Computed values

Formula & System & Theory & Remark & Bader atomic charge of the Cu atom taking part in the reaction, at the transition state [e] & Bader atomic charge of the Ru atom taking part in the reaction, at the transition state [e] & Bader atomic charge of the C atom taking part in the reaction, at the transition state [e] \\
\hline
clean (111) surface of copper & reaction Ru(tmm)(CO)3 → Ru(tmm)(CO)2* + CO* (Ru(tmm)(CO)3 = tricarbonyl(trimethylenemethane)ruthenium) at a full inhibitor layer of benzotriazole (bound by benzotriazole → C6H4N3* + ½ H2; 4.7 per nm²), less one molecule per cell,, 1.48 nm² surface unit cell & r2SCAN+rVV10 & the inhibitors move aside, over an unknown barrier & 0.15 & 0.70 & 0.71 \\